First-principles data

Compound & Case & Method & Remark & Result \\
\hline
gas-phase ligand exchange NiH(tmeda)Cl + AlH3 → NiH2(tmeda) + AlH2Cl & tmeda: tetramethylethylenediamine & PBE0-D3(BJ)//ωB97X-D3(BJ) & not checked against measurements; a ground state's spin is unsure & transition-state enthalpy at 298 K (relative to the separated reactants, singlet path, step 2 of 2) -136.0 kJ/mol \\
ligand-exchange pathway from ScBr3 + SiH2Cl2 to ScHBr2 + SiHBrCl2 in the gas phase & - & CCSD(T)//ωB97X-D3(BJ) & not checked against measurements; its basis overbinds saddles with such heavy atoms, so the barrier is probably too low & transition-state enthalpy at 298 K (relative to the separated reactants, singlet path, step 1 of 2) 41.3 kJ/mol \\
the gas-phase ligand exchange MoCp2Cl2 + AlCl3 → MoCpCl3 + AlCpCl2 & - & PBE0-D3(BJ)//ωB97X-D3(BJ) & not checked against measurements; spin-contaminated & transition-state enthalpy at 298 K (relative to the separated reactants, singlet path, step 2 of 2) 63.4 kJ/mol \\
gas-phase protolysis Ru(CH2CHCH2)2(cod) + HCl → Ru(CH2CHCH2)(cod)Cl + CH3CHCH2 & cod: 1,5-cyclooctadiene & r2SCAN-D4//ωB97X-D3(BJ) & the same calculation in ωB97M-V missed its lab check on activation energies & transition-state enthalpy at 298 K (relative to the separated reactants, singlet path, step 2 of 2) 65.5 kJ/mol \\